First-principles data

With DFT-r2SCAN, we obtain for tetragonal MgAl2GeN4 in No. 82 a m_e* of 0.29 m_0.
Calculations on monoclinic YTl2BiSeS3 in No. 6 with DFT-r2SCAN yield a mean atomic volume of 27.6 Å³ per atom.
Calculations on hexagonal Zr4InSnN2 in No. 187 with DFT-PBEsol yield a room-temperature resistivity of 25.0 μΩ·cm.
With DFT-r2SCAN, we obtain for rhombohedral Lu6NbO12 in No. 148 a N(E) within ~0.4 eV of E_F of 0.487 states/eV per atom.
Calculations on monoclinic CsH2P in No. 8 with DFT (LDA) yield a frequency of the lowest Γ-point optical mode (negative values denote imaginary frequencies) of 81.32 cm⁻¹.
With SevenNet-l3i5 (machine-learned potential), we obtain for MgBi2O6 in C2/m (remark: without LO-TO splitting) a highest-frequency Γ mode without LO–TO splitting of 631 cm⁻¹.
Calculations on Cs2TaNbO6 in Imm2 with MACE-MPA-0 (machine-learned potential) yield an enthalpy of formation of -2.55 eV/atom.
Calculations on orthorhombic ZrTi2Si6 in No. 21 with DFT-HSE06 yield a calculated bandgap of 0.00 eV.
With MS-PBEl, we obtain for trigonal CsKSbF6 in No. 156 (in the CsKBiF6 lattice) a N(E) within ~0.2 eV of E_F of 0.515 states/eV per atom.
Calculations on Co4P4SeS3 in R3 with DFT (LDA) yield a m_e* of 2.58 m_0.
With DFT-HSE06, we obtain for hexagonal Sc2ZnAl3 in No. 194 a C33 of 162.1 GPa, a C44 of 63.50 GPa, a ν (Hill average) of 0.209, a polycrystalline longitudinal elastic wave velocity v_l of 6.914 km s⁻¹, an aggregate shear-wave velocity V_S of 4.196 km s⁻¹ and a Debye temperature (elastic) of 528.4 K.
Calculations on monoclinic ScInAl2N4 in No. 10 (biaxial ε_∥ = +2%, (001) plane) with DFT-PBEsol yield an elastic strain energy of 12.34 meV/atom and an average of the two in-plane principal stresses (tension taken as positive) of 9.759 GPa.